hydroxylated monoclinic ZrO2(-111), with 4.5 bridging OH per nm², O atom (bonded to H and C, and to Zr of the surface; donating an H bond to O) of intact adsorbed hexafluoroacetylacetone (enol), coverage 0.75 per nm²; HSE06 ΔSCF on r2SCAN+rVV10 geometries (remark: its lab check passed, but had no case like this; at best metastable, as a reacted form is lower; a bond of the surface opens); O 1s core ionization energy (relative to the vacuum level of the surface with no adsorbate, calibrated using one experimental peak): 538.08 eV; binding energy offset of the oxygen 1s photoemission peak from the substrate's own peak: 3.44 eV
clean (0001) face of Al2O3 in the alpha phase, surface O atom (bonded to 2 Al, and to C of the adsorbate; 0.5 Å above the adsorbate-free surface's top heavy atom) beside reacted CF2 (split into CF (on Al and O) and F (on Al)), at a coverage of 0.73/nm²; PBEsol ΔSCF on r2SCAN+rVV10 geometries (remark: its lab check passed, but had no case like this; other products may be lower); O 1s core ionization energy (relative to the vacuum level of the surface with no adsorbate, calibrated using one experimental peak): 538.53 eV; binding energy offset of the oxygen 1s photoemission peak from the substrate's own peak: 3.07 eV
SiO2(0001) (α-quartz, 9.7 geminal silanols/nm²), surface O atom (bonded to H and Si, and to Al of the adsorbate; donating an H bond to O; 0.1 Å below the adsorbate-free surface's top heavy atom) beside intact adsorbed AlMe2Cl, at a coverage of 0.70/nm²; HSE06 ΔSCF on r2SCAN+rVV10 geometries (remark: its lab check passed, but had no case like this); O 1s core ionization energy (relative to the vacuum level of the surface with no adsorbate, calibrated using one experimental peak): 538.95 eV; binding energy offset of the oxygen 1s photoemission peak from the substrate's own peak: 0.96 eV
clean β-Si3N4(0001) surface, O atom (bonded to C, and to Si of the surface) of intact adsorbed CO, at a coverage of 0.67/nm²; PBEsol ΔSCF on r2SCAN+rVV10 geometries (remark: its lab check passed, but had no case like this; the surface is metastable, as it has a lower form; less sure, as electrons probably drifted into a level that the hole pulls down); O 1s core ionization energy (relative to the vacuum level of the surface with no adsorbate, calibrated using one experimental peak): 538.56 eV
hydroxylated monoclinic HfO2(-111), with 2.3 terminal OH and 2.3 bridging OH per nm², surface O atom (bonded to 3 Hf, and to Si of the adsorbate; 1.3 Å below the adsorbate-free surface's top heavy atom) beside intact adsorbed trisilylamine, coverage 0.76 per nm²; r2SCAN ΔSCF on r2SCAN+rVV10 geometries (remark: its lab check passed, but had no case like this); O 1s core ionization energy (relative to the vacuum level of the surface with no adsorbate, calibrated using one experimental peak): 535.50 eV; binding energy offset of the oxygen 1s photoemission peak from the substrate's own peak: 0.29 eV; initial-state contribution to the O 1s core-level shift relative to the substrate peak: 0.02 eV; final-state contribution to the O 1s core-level shift relative to the substrate peak: 0.27 eV
pristine RuAl (110) facet, O atom (bonded to C and Si, and to Ru of the surface) of intact adsorbed Si(OEt)4, at a coverage of 1.00/nm²; PBEsol ΔSCF on r2SCAN+rVV10 geometries (remark: its lab check passed, but had no case like this; at best metastable, as a reacted form is lower); O 1s core-level binding energy relative to E_F (calibrated against one experimental peak): 532.07 eV
Ir(111) surface with a 1/4 ML (2×2) oxygen overlayer in fcc hollow sites, O atom (in CO; bonded to C) of reacted COS (split into CO (on Ir) and S (on Ir)), at a coverage of 0.98/nm²; r2SCAN ΔSCF on r2SCAN+rVV10 geometries (remark: its lab check passed, but had no case like this; other products may be lower); O 1s core-level binding energy relative to E_F (calibrated against one experimental peak): 532.16 eV
OH/H-terminated Ge(100)-(2×1) (one of each per dimer, all OH on the same side of the dimer row), surface O atom (bonded to H and Ge, and to Hf of the adsorbate; 0.1 Å above the adsorbate-free surface's top heavy atom) beside the adsorbed product of the step O-H* + HfCl4 → O-HfCl3* + HCl, at a coverage of 0.78/nm²; r2SCAN ΔSCF on r2SCAN+rVV10 geometries (remark: its lab check passed, but had no case like this; the product may have lower forms); O 1s core ionization energy (relative to the vacuum level of the surface with no adsorbate, calibrated using one experimental peak): 537.02 eV